Calculated properties

The (10-10) surface of wurtzite HgS in P63mc (14.7 Å film) was studied in DFT-PBE, where its surface energy γ equals 0.1 J/m2.
Within DFT-r2SCAN, ordered Sc₀.₅In₀.₅N(110) surface in #123 (thickness t = 9.1 Å) is found to have a surface energy γ of 1.1 J/m2.
Within DFT-PBEsol, magnesium germanium nitride(101̄0) surface in #166 (thickness t = 3.4 Å) is found to have a surface energy γ of 2.4 J/m2.
Within DFT-r2SCAN, indium arsenide(001) surface in #205 (thickness t = 7.4 Å) (remark: doubtful: the cells may differ in a second way, such as a distortion that only some of them made, so their differences needn't come from the stated change) is found to have a surface energy γ of 0.3 J/m2. Experimentally, InAs (F-43m) has a surface energy of 0.43 J/m² (single crystal, (110) face, indentation).